WC predicts that a Bi dopant on a Cd site in CdCu2Se4Si [#31] (1 of 4 replaced) has a total spin magnetic moment of the cell of 0.933 Bohr magnetons and a highest spin moment of any atom of 0.214 Bohr magnetons.
DFT-PBEsol predicts that a neutral Tl-on-I antisite defect (next to 1 Fr and 5 Tl) in FrI4Tl3 [#65] (32-site supercell) has a total spin magnetic moment of the cell of 2 Bohr magnetons and a highest spin moment of any atom of 0.438 Bohr magnetons.
DFT (LDA) gives a Rh dopant on a Si site in Mg2O4Si [#36] (1 of 6 replaced) a total spin magnetic moment of the cell of 0.999 Bohr magnetons and a highest spin moment of any atom of 0.515 Bohr magnetons.
DFT-HSE06 predicts that the neutral Ag vacancy in AgFeI4 [#82] (30-site supercell) (remark: not the ground state) has a total spin magnetic moment of the cell of 24 Bohr magnetons and a highest spin moment of any atom of 3.783 Bohr magnetons.
DFT (LDA) predicts that the neutral Al vacancy (site 3 of 4) in Al4As3P [#6] (32-site supercell) (remark: doubtful: the moment doesn't fit the electron count, so bands are partly filled on this k-mesh) has a total spin magnetic moment of the cell of 1.397 Bohr magnetons and a highest spin moment of any atom of 0.399 Bohr magnetons.
DFT (LDA) predicts that the neutral Sc vacancy (site 2 of 2) in Al2GaN6Sc3 [#164] (48-site supercell) (remark: doubtful: the moment doesn't fit the electron count, so bands are partly filled on this k-mesh) has a total spin magnetic moment of the cell of 1.449 Bohr magnetons and a highest spin moment of any atom of 0.170 Bohr magnetons.
optB88-vdW gives Pb substituting for Ga in BaSrGa4O8 [Imm2] (1 in 8) a total spin magnetic moment of the cell of 1 Bohr magnetons and a highest spin moment of any atom of 0.229 Bohr magnetons.
DFT-r2SCAN predicts that a vanadium dopant on a Mg site (6-fold site) in tetragonal Mg2O4Ti (1 of 8 replaced) has a total spin magnetic moment of the cell of 3 Bohr magnetons and a highest spin moment of any atom of 2.013 Bohr magnetons.
r2SCAN+D3(BJ) gives a Nb dopant on a Zr site in Ba2O6TiZr [#99] (1 of 4 replaced) (remark: doubtful) a total spin magnetic moment of the cell of 0.333 Bohr magnetons and a highest spin moment of any atom of 0.042 Bohr magnetons.
DFT-r2SCAN gives Nb substituting for Ge in Ga2GeO5 [Pnnm] (1 in 4) a total spin magnetic moment of the cell of 0.944 Bohr magnetons.
DFT (LDA) predicts that a neutral Zr-on-Pd antisite defect in PdS4Zr2 [#141] (28-site supercell) (remark: doubtful) has a total spin magnetic moment of the cell of 0.006 Bohr magnetons.
DFT-r2SCAN predicts that a neutral In vacancy in MnCo4In [F-43m] (24-atom cell) (remark: doubtful) has a total spin magnetic moment of the cell of 43.78 Bohr magnetons.
SCAN+rVV10 gives a Sc dopant on a Sn site in ilmenite-type CaO3Sn (with 25% scandium) a total spin magnetic moment of the cell of 0.999 Bohr magnetons and a highest spin moment of any atom of 0.160 Bohr magnetons.
HSE06+D3(BJ) gives a Pb dopant on a Sn site (next to 3 S and 3 Se) in S5Se3Sn2V2 [#6] (1 of 4 replaced) (remark: doubtful: the cells may differ in a second way, such as a distortion that only some of them made, so their differences needn't come from the stated change) a total spin magnetic moment of the cell of 3.841 Bohr magnetons and a highest spin moment of any atom of 1.469 Bohr magnetons.
TASK predicts that a Zr dopant on a vanadium site in AlO6Sc2V [#146] (1 of 4 replaced) has a total spin magnetic moment of the cell of 7 Bohr magnetons and a highest spin moment of any atom of 2.185 Bohr magnetons.
DFT-r2SCAN gives a Sb dopant on a Po site in FrLiPo2Zn [#119] (1 of 10 replaced) a total spin magnetic moment of the cell of 1 Bohr magnetons and a highest spin moment of any atom of 0.312 Bohr magnetons.
WC predicts that Ag substituting for Cd in cubic RbCdF3 [Pm-3m] (1 in 7) has a total spin magnetic moment of the cell of 1 Bohr magnetons and a highest spin moment of any atom of 0.523 Bohr magnetons.
DFT-PBEsol gives a Fe dopant on a Pt site in PtRb2Te2 [#12] (1 of 7 replaced) a total spin magnetic moment of the cell of 2 Bohr magnetons and a highest spin moment of any atom of 2.025 Bohr magnetons.
DFT-PBEsol predicts that an O dopant on a F site (site 1 of 6) in Ag2F7MgSc [#44] (1 of 28 replaced) has a total spin magnetic moment of the cell of 1 Bohr magnetons and a highest spin moment of any atom of 0.357 Bohr magnetons.
optB86b-vdW+U gives Co substituting for Zn in ZnWO4 [P2/c] (1 in 8) a total spin magnetic moment of the cell of 3 Bohr magnetons and a highest spin moment of any atom of 2.787 Bohr magnetons.
r2SCAN+rVV10 predicts that a Zr dopant on a Ti site in O3TiV [#148] (1 of 8 replaced) has a total spin magnetic moment of the cell of 0.000 Bohr magnetons and a highest spin moment of any atom of 2.011 Bohr magnetons.
DFT-r2SCAN predicts that a neutral Cu vacancy in CuTi2O5 [C2/c] (32-atom cell) has a total spin magnetic moment of the cell of 1 Bohr magnetons and a highest spin moment of any atom of 0.912 Bohr magnetons.
DFT-r2SCAN gives Pb substituting for Bi in Ba2BiTaO6 [R-3] (1 in 4) (remark: doubtful) a total spin magnetic moment of the cell of 0.407 Bohr magnetons and a highest spin moment of any atom of 0.108 Bohr magnetons.
DFT-r2SCAN predicts that the neutral Sn vacancy in CoFeSn4 [#97] (24-site supercell) (remark: doubtful) has a total spin magnetic moment of the cell of 14.03 Bohr magnetons.
DFT-r2SCAN predicts that a Cl dopant on an O site (site 3 of 3) in CrLa2O6 [#15] (1 of 24 replaced) has a total spin magnetic moment of the cell of 1 Bohr magnetons and a highest spin moment of any atom of 0.810 Bohr magnetons.
BLYP+U gives an Au dopant on a Zn site in N6Zn [#5] (with 25% gold) a total spin magnetic moment of the cell of 1 Bohr magnetons and a highest spin moment of any atom of 0.375 Bohr magnetons.
DFT (LDA) predicts that a Ba dopant on a Cs site (8-fold site) in Cs3H5Mn [#140] (1 of 12 replaced) has a total spin magnetic moment of the cell of 19 Bohr magnetons and a highest spin moment of any atom of 3.933 Bohr magnetons.
DFT-PBEsol gives the neutral Zn vacancy in Cl3TlZn [#12] (30-site supercell) a total spin magnetic moment of the cell of 2 Bohr magnetons and a highest spin moment of any atom of 0.244 Bohr magnetons.
r2SCAN+D3(BJ) predicts that Sb substituting for S in Mg4STe3 [Pmn21] (1 in 4) has a total spin magnetic moment of the cell of 1 Bohr magnetons and a highest spin moment of any atom of 0.278 Bohr magnetons.
DFT-PBEsol gives the neutral B vacancy (site 2 of 2) in BBaS3 [#1] (30-site supercell) (remark: doubtful: the moment doesn't fit the electron count, so bands are partly filled on this k-mesh) a total spin magnetic moment of the cell of 0.656 Bohr magnetons and a highest spin moment of any atom of 0.402 Bohr magnetons.
DFT-PBEsol predicts that a Si dopant on an As site in As2BaO8Ti [#12] (1 of 8 replaced) has a total spin magnetic moment of the cell of 0.986 Bohr magnetons and a highest spin moment of any atom of 0.257 Bohr magnetons.
TM predicts that Bi substituting for Ge in MnGeO3 [C2/c] (1 in 8) (remark: not the ground state) has a total spin magnetic moment of the cell of 39 Bohr magnetons and a highest spin moment of any atom of 4.507 Bohr magnetons.